{"compound": "TaRuCu3Pt", "space_group": "R3m", "method": "hybrid DFT (HSE06)", "remark": "doubtful: it includes the strain energy of another functional's geometry", "ΔE_mix vs. F-43m TaRuCu4 and F-43m TaRuPt4 [meV/atom]": -33.63}
{"compound": "TaRuCu2Pt2", "space_group": "Imm2", "method": "HSE03", "remark": "doubtful: it includes the strain energy of another functional's geometry", "ΔE_mix vs. F-43m TaRuCu4 and F-43m TaRuPt4 [meV/atom]": -81.64}
{"compound": "TaRuCuPt3", "space_group": "R3m", "method": "DFT (r2SCAN)", "remark": "doubtful: the cell and its end members may not have kept one structure", "ΔE_mix vs. F-43m TaRuCu4 and F-43m TaRuPt4 [meV/atom]": -72.5}